DFT-r2SCAN gives Ba2CoZnN [No. 123] a C33 of 226.4 GPa, a C44 of 22.11 GPa, a Voigt-Reuss-Hill Poisson ratio ν_VRH of 0.282, a polycrystalline longitudinal sound velocity of 4.081 km/s, an isotropic aggregate V_S of 2.250 km/s and a Θ_D (elastic) of 260.1 K.
DFT-PBEsol predicts that CsRbIrCl4Br2 [I-4m2] (+1.2% biaxial strain in the (001) plane) has a magnetic moment of 0.1 μB/atom.